Calculated properties

Ba₆O₃NF₂ [C2/m]
functional: DFT (r2SCAN)
density of states at the Fermi level: 0.20 per eV per atom